Simulation summary

Mg3ZrPt4 in P4/mmm by r2SCAN meta-GGA => mean Bader basin volume (Mg) 5.1 Å³, mean Bader basin volume (Zr) 13.0 Å³, mean Bader basin volume (Pt) 25.2 Å³
Ti₂V₂O₇ in P1 by r2SCAN+U => log moment slope with log volume 0.46, hydrostatic bulk modulus 109 GPa
YIn₂Sn₂ in Cmcm by r2SCAN meta-GGA => electrons per atom (filled shells, Y 4d) 2.3, band centre from the Fermi level (filled shells, Y 4d) -2.32 eV, electrons per atom (filled shells, In 5s) 1.2, band centre from the Fermi level (filled shells, In 5s) -4.89 eV, electrons per atom (filled shells, In 5p) 1.8, band centre from the Fermi level (filled shells, In 5p) -3.50 eV
K₃Pb₂CeSe₆ in C2/m by r2SCAN+rVV10 => width of hyperbolic range 0.29 eV, mean interband ε2 from 800 to 2500 nm 2.5
Zr₅AlSb₂ in I4/mcm by r2SCAN meta-GGA (remark: metallic, and in good metals electrons carry most of the heat) => bulk over shear modulus 1.88, longitudinal sound speed 5.36 km/s, transverse sound speed 2.99 km/s, mean sound speed 3.33 km/s, Debye temperature 356 K, minimum lattice thermal conductivity 0.81 W/(m K)
C₁₁H₁₂NO₅P in P2₁ by r2SCAN+rVV10 shifted to the HSE06 gap => refractive index at 589 nm (at 10° from c) 1.58, refractive index at 589 nm (along b) 1.76, refractive index at 589 nm (at 20° from a) 1.78
Fe3Zn4 in I4/mmm by r2SCAN meta-GGA => unscreened plasma energy of free electrons 6.49 eV, least unscreened plasma energy over polarisations 5.91 eV, lowest plasmon 14.12 eV, plasmonic quality −ε1/ε2 at 633 nm 0.47, sunlight absorbed by an opaque piece 33 %, daylight through a 10 nm film 29 %
MgMnRh₂C in P4/mmm by r2SCAN meta-GGA => absorption of a small sphere in water (400 to 700 nm) 14 μm²/μm³, absorption of a small sphere in water (700 to 1350 nm) 5.2 μm²/μm³
LaRhC2 in Cc by r2SCAN meta-GGA => plasma frequency 0.52 eV, rms Fermi velocity 1.59 ×10⁵ m/s, resistivity times mean free path 315 ×10⁻¹⁶ Ω m², lowest plasma frequency 0.33 eV, highest plasma frequency 0.65 eV, resistivity times mean free path along best axis 209 ×10⁻¹⁶ Ω m²
RbK₂MnS₄ in I4̄2m by r2SCAN+rVV10 => energy above hull 144 meV/atom, cohesive energy 3.33 eV/atom, density 2.36 g/cm³
CoIrAl₂ in P4/mmm by r2SCAN meta-GGA => volume 12 Å³ per atom
C12H13NO4S in P-1 by r2SCAN+rVV10 => electrons per atom (filled shells, C 2p) 2.8, band centre from the valence band top (filled shells, C 2p) -4.91 eV, electrons per atom (filled shells, H 1s) 0.7, band centre from the valence band top (filled shells, H 1s) -5.59 eV, electrons per atom (filled shells, O 2p) 4.6, band centre from the valence band top (filled shells, O 2p) -3.85 eV
Rb2PdAuO4 in Amm2 by r2SCAN meta-GGA => mean electron mass 5.90 electron masses
Cu₂MgS₂ in P3̄m1 by r2SCAN shifted to the HSE06 gap => computed onset above band gap 0.12 eV, onset of direct absorption at 10 per μm 3.23 eV, direct absorption at 589 nm 0.00 per μm, efficiency of an ideal solar cell 0.5 μm thick by direct absorption 15.7 %
YMgGa in P6₃/mmc by r2SCAN meta-GGA => plasma frequency 3.17 eV, rms Fermi velocity 7.17 ×10⁵ m/s, resistivity times mean free path 37.0 ×10⁻¹⁶ Ω m², lowest plasma frequency 2.81 eV, highest plasma frequency 3.80 eV, resistivity times mean free path along best axis 27.2 ×10⁻¹⁶ Ω m²
Sc₄MgPdCu₂ in R3̄m by r2SCAN meta-GGA => mean Bader basin volume (Sc) 12.6 Å³, mean Bader basin volume (Mg) 9.1 Å³, mean Bader basin volume (Pd) 28.9 Å³, mean Bader basin volume (Cu) 30.0 Å³
Rh₄ZnAl₅ in P4/mmm by r2SCAN meta-GGA => mean Bader charge (Rh) -2.20 e, mean Bader charge (Zn) -0.89 e, mean Bader charge (Al) 1.94 e
Mg7Au2 in P-3m1 by r2SCAN meta-GGA => computed band gap with spin-orbit coupling 0.00 eV
C₈H₈N₂ in P2₁2₁2₁ by r2SCAN+rVV10 => volume 9 Å³ per atom
CeNCl in P4/nmm by r2SCAN shifted to the HSE06 gap => refractive index at 589 nm (across c) 3.21, refractive index at 589 nm (along c) 2.90
C₉H₈Br₂O₃ in P2₁ by r2SCAN+rVV10 => elastic constant (C46) -2.0 GPa
PuIBrCl in Imm2 by r2SCAN+rVV10 shifted to the HSE06 gap => refractive index at 589 nm (along a) 2.03, refractive index at 589 nm (along b) 1.86, refractive index at 589 nm (along c) 1.90
ScMg4Ag in P4/mmm by r2SCAN meta-GGA => elastic constant (C11) 73.2 GPa, elastic constant (C12) 38.8 GPa, elastic constant (C13) 42.8 GPa, elastic constant (C33) 55.4 GPa, elastic constant (C44) 52.5 GPa, elastic constant (C66) 38.8 GPa
Li₃GeF₇ in Cm by r2SCAN+SOC => valence spin splitting 0.00 meV, conduction spin splitting 0.00 meV
Ba₆SnO₂ in C2/m by r2SCAN+rVV10 => site moments (Sn) -0.03 μB
V₅RuGa₂ in P4̄m2 by r2SCAN meta-GGA => energy of formation -0.4 eV per atom
Ba₂Pt₈Ge in Amm2 by r2SCAN meta-GGA => resistivity times mean free path along worst axis 26.5 ×10⁻¹⁶ Ω m²
Sc₃Ag₄Sn₄ in Immm by r2SCAN meta-GGA => energy of formation -0.3 eV per atom
CaGeSi in C2/m by r2SCAN meta-GGA => states at the Fermi level per eV per atom of its element (Ca 3d) 0.27, states at the Fermi level per eV per atom of its element (Ge 4s) 0.023, states at the Fermi level per eV per atom of its element (Ge 4p) 0.081, states at the Fermi level per eV per atom of its element (Si 3p) 0.065
K2S2O5 in P21/m by r2SCAN meta-GGA => hole mass (along b) 7.9 m_e, hole mass (at 12° from c) 8.2 m_e, hole mass (at 12° from the normal to the bc plane) 22 m_e
CaPd₂P₂ in P4/mmm by r2SCAN meta-GGA => unscreened plasma energy of free electrons 4.69 eV, least unscreened plasma energy over polarisations 4.46 eV, lowest plasmon 15.55 eV, plasmonic quality −ε1/ε2 at 633 nm 0.01, sunlight absorbed by an opaque piece 45 %, daylight through a 10 nm film 38 %
Zr2Co3 in Cmce by r2SCAN meta-GGA => plasma frequency 2.07 eV, rms Fermi velocity 1.92 ×10⁵ m/s, resistivity times mean free path 24.0 ×10⁻¹⁶ Ω m², lowest plasma frequency 1.64 eV, highest plasma frequency 2.60 eV, resistivity times mean free path along best axis 16.2 ×10⁻¹⁶ Ω m²